First-principles data

dipotassium oxide (P4/nmm, No. 129) / r²SCAN / volumetric mass density: 2.51 g/cc / E_compound − E_competing phases: 66 meV/atom / cohesive energy E_c: 2.61 eV per atom [lab value: K2O (Fm-3m): cohesive energy 2.7338 eV per atom (0 K); K2O (cubic, Fm-3m): density 2.32 g/cm³ (293 K, listed as specific gravity)]
Cu5Si3 (P2_1/m, No. 11) / r²SCAN / volumetric mass density: 6.33 g/cc / E_compound − E_competing phases: 46 meV/atom / cohesive energy E_c: 4.20 eV per atom / electronic density of states at the Fermi level N(E_F): 0.24 per eV per atom
PtAu2ZrO5 (Pmn2_1, No. 31) / r2SCAN+rVV10 / E_form: -1.44 eV per atom
Fe4CoSiB2 (I4/mcm, No. 140), (112)-oriented surface / r²SCAN / E_surf: 2.24 J m⁻²